Simulation summary

Within mBEEF, Sb substituting for S (site 1 of 4) in Hf2ZrNbS8 (space group P-3m1) (1 in 24) is found to have a density of states N(E) averaged over approximately E_F ± 0.4 eV of 0.292 states/eV per atom.
The neutral Pd vacancy in Cu1 Pd1 Sn4 (space group Fmmm, No. 69) (24-atom cell) was studied in r2SCAN+SOC, where its density of states N(E) averaged over approximately E_F ± 0.4 eV equals 0.401 states/eV per atom.
Within rVV10, Cu2 La1 O4 Sb2 Se2 (space group Fmmm, No. 69) (remark: doubtful: it relaxed to a cell whose proportions differ from the given one's by over 8%) is found to have a density of states N(E) averaged over approximately E_F ± 0.4 eV of 0.303 states/eV per atom.
Within HSE, a neutral Al-on-Ti antisite in Hf4Ti2Al3C3 (space group C2/c) (24-atom cell) is found to have a density of states N(E) averaged over approximately E_F ± 0.4 eV of 0.292 states/eV per atom.
Within MS-PBEl, neutral interstitial C in Au3 Ba2 Si1 (space group Pmm2, No. 25) (24-atom cell) is found to have a density of states N(E) averaged over approximately E_F ± 0.4 eV of 0.459 states/eV per atom.
Within r2SCAN+SOC, S8 Sn1 Zr4 (space group R-3m, No. 166) is found to have a density of states N(E) averaged over approximately E_F ± 0.4 eV of 0.392 states/eV per atom.
Within GFN1-xTB (tight binding), Sb substituting for Se in NbMoS3Se (space group P1) (1 in 6) (remark: doubtful: this method may have relaxed the cell to another structure than the given one) is found to have a density of states N(E) averaged over approximately E_F ± 0.4 eV of 0.533 states/eV per atom.
Within HSE, Sb2 Ta1 Zr5 (space group C2/c, No. 15) is found to have a density of states N(E) averaged over approximately E_F ± 0.4 eV of 0.614 states/eV per atom.